Simulation summary

At the rSCAN level, TiMo3 (P4/mmm) (remark: doubtful: it includes the strain energy of another functional's geometry) shows an enthalpy of formation of -0.1 eV/atom.
According to DFT-LDA, HfTiN2S (I4mm) (+0.5% biaxial strain in the (001) plane) has an average volume per atom of 18 Å3/atom.
According to PET-MAD-S 1.6 (machine-learned potential), TaNbMoP3 (Cm) has a VRH shear modulus G of 117.2 GPa, a Young's modulus (Voigt–Reuss–Hill average) of 287.3 GPa, a ν_VRH of 0.226, a polycrystalline longitudinal sound velocity of 6.293 km/s, a polycrystalline transverse sound velocity of 3.745 km/s and a Θ_D (elastic) of 496.9 K.
According to vdW-DF3-opt2, KBaHgSb (F-43m) has a conduction-band effective mass of 0.19 m0.